Compound	Space group	Method	Volume [Å³/atom]
Cr₃Sb₈W	P422	DFT-r2SCAN	21.8
AlGa₂Ti	I4̄m2	SCAN+rVV10	15.3